DFT results

formula; symmetry; method; result
MgNbRuIr; F-43m; r²SCAN; "density 11.20 g/cm³; mean distance to the nearest neighbour 2.704 Å; lattice constant a 6.244 Å; mean distance from the Nb site to its 8 nearest neighbours 2.704 Å"
KNaZn₂Sb₂; P3̄m1; PBEsol; "hole mass (harmonic mean over directions) 0.105 m_e; shear modulus (Hill average) 19.48 GPa; Young's modulus (Hill average) 47.13 GPa; elastic constant C11 98.80 GPa; elastic constant C12 30.82 GPa"